When a (001)-oriented surface of Bi2 Fe1 Mo1 O7 (P4_1) is calculated with r2SCAN+rVV10, the E<sub>surf</sub> is 0.8 J/m2.
When orthorhombic barium metaplumbate(001) is calculated with r2SCAN meta-GGA, the E<sub>surf</sub> is 1.0 J/m2.
We ran r2SCAN meta-GGA on a (100) slab of boron oxide (B<sub>2</sub>O<sub>3</sub>) (Cmc2<sub>1</sub>, #36) and found that its E<sub>surf</sub> is 0.5 J/m2. Experiment gives B2O3 (phase not stated) a mean surface energy of 0.096 J/m² (solid).
We ran r2SCAN meta-GGA on SrAg<sub>2</sub>O<sub>2</sub>(211) (I4<sub>1</sub>/amd, #141) and found that its E<sub>surf</sub> is 0.8 J/m2.
When Co<sub>5</sub>AlSi<sub>2</sub>(312) (P4/mmm, #123) is calculated with r2SCAN meta-GGA, the E<sub>surf</sub> is 2.4 J/m2.
We ran r2SCAN meta-GGA on Ti<sub>2</sub>Cu<sub>3</sub>Al(0001) (P6<sub>3</sub>/mmc, #194) and found that its E<sub>surf</sub> is 1.9 J/m2.
We ran r2SCAN meta-GGA on CsMg(BF<sub>4</sub>)<sub>3</sub>(01-12) (R-3, #148) and found that its E<sub>surf</sub> is 0.2 J/m2.
When Fe<sub>4</sub>CoSiB<sub>2</sub>(310) (I4/mcm, #140) is calculated with r2SCAN meta-GGA, the E<sub>surf</sub> is 2.4 J/m2.
We ran r2SCAN+rVV10 on the (110) surface of Y2CdS4 (I-4m2) and found that its E<sub>surf</sub> is 0.9 J/m2.
We ran r2SCAN+rVV10 on a (110) slab of gallium selenide (GaSe) (Pnnm, #58) and found that its E<sub>surf</sub> is 0.4 J/m2.
When LaTh<sub>3</sub>Cr<sub>8</sub>Si<sub>8</sub>(001) (P4/mmm, #123) is calculated with r2SCAN meta-GGA, the E<sub>surf</sub> is 1.9 J/m2.
When Hf<sub>2</sub>Mn<sub>3</sub>Si(11-22) (P6<sub>3</sub>/mmc, #194) is calculated with r2SCAN meta-GGA, the E<sub>surf</sub> is 2.1 J/m2.
When Fe<sub>3</sub>As(0001) (P6<sub>3</sub>/mmc, #194) is calculated with r2SCAN meta-GGA, the E<sub>surf</sub> is 1.3 J/m2.
When the (120) surface of LiGaSe2 (Pna21) is calculated with r2SCAN meta-GGA, the E<sub>surf</sub> is 0.4 J/m2.
When Ti<sub>2</sub>TaO<sub>6</sub>(021) (C2/m, #12) is calculated with r2SCAN+U, the E<sub>surf</sub> is 1.1 J/m2.
We ran r2SCAN meta-GGA on NaCrP<sub>2</sub>S<sub>6</sub>(010) (Fdd2, #43) (remark: may be polar) and found that its E<sub>surf</sub> is 0.4 J/m2.
We ran r2SCAN meta-GGA on the (100) surface of HgSnAs2 (I-42d) (remark: perhaps lowered by a distortion) and found that its E<sub>surf</sub> is 0.4 J/m2.
We ran r2SCAN meta-GGA on NbWB<sub>2</sub>(116) (I4<sub>1</sub>md, #109) and found that its E<sub>surf</sub> is 3.3 J/m2.
When Bi<sub>3</sub>RhZrIr<sub>3</sub>O<sub>14</sub>(001) (C2, #5) is calculated with r2SCAN meta-GGA, the E<sub>surf</sub> is 1.1 J/m2.
We ran r2SCAN meta-GGA on Ni<sub>9</sub>Sn(131) (Cmmm, #65) and found that its E<sub>surf</sub> is 1.9 J/m2.
When Fe<sub>3</sub>Co<sub>4</sub>(14-50) (R-3, #148) is calculated with r2SCAN meta-GGA, the E<sub>surf</sub> is 2.6 J/m2.
We ran r2SCAN+rVV10 on the (001) surface of AgCuFeAlTe4 (Pmm2) (remark: may be polar) and found that its E<sub>surf</sub> is 0.8 J/m2.
When Fe<sub>4</sub>NiPt<sub>2</sub>(107) (I4/mmm, #139) is calculated with r2SCAN meta-GGA, the E<sub>surf</sub> is 1.9 J/m2.
We ran r2SCAN meta-GGA on a (01-12) slab of manganese metastannate (MnSnO<sub>3</sub>) (R3c, #161) (remark: may be polar) and found that its E<sub>surf</sub> is 1.3 J/m2.
We ran r2SCAN meta-GGA on VCrMn<sub>4</sub>Co<sub>6</sub>B<sub>6</sub>(311) (Pmm2, #25) and found that its E<sub>surf</sub> is 2.8 J/m2.
We ran r2SCAN+rVV10 on the (100) surface of Y2Rh3AuHg2 (P-4m2) and found that its E<sub>surf</sub> is 1.5 J/m2.
When La<sub>3</sub>BiS<sub>3</sub>(02-21) (R3c, #161) is calculated with r2SCAN+rVV10, the E<sub>surf</sub> is 0.8 J/m2.
When W<sub>2</sub>Re<sub>10</sub>C<sub>7</sub>(10-14) (R-3m, #166) is calculated with r2SCAN meta-GGA, the E<sub>surf</sub> is 3.7 J/m2.
We ran r2SCAN+rVV10 on CsScO<sub>2</sub>(110) (I-42d, #122) and found that its E<sub>surf</sub> is 1.1 J/m2.
We ran r2SCAN meta-GGA on TaRe<sub>2</sub>C<sub>2</sub>(10-14) (R-3m, #166) and found that its E<sub>surf</sub> is 3.3 J/m2.
We ran r2SCAN meta-GGA on orthorhombic perovskite SRO(210) and found that its E<sub>surf</sub> is 1.5 J/m2.
We ran r2SCAN meta-GGA on the (102) surface of chalcopyrite AgGaSe2 (I-42d) and found that its E<sub>surf</sub> is 0.4 J/m2.